{"compound": "intermetallic TiVFeCo", "space_group": "F-43m, cubic", "method": "DFT-r2SCAN", "E_form [eV atom⁻¹]": -0.19}
{"compound": "B7PAs2Sb4", "space_group": "R3m, rhombohedral", "method": "DFT-PBEsol", "E_form [eV atom⁻¹]": 0.24}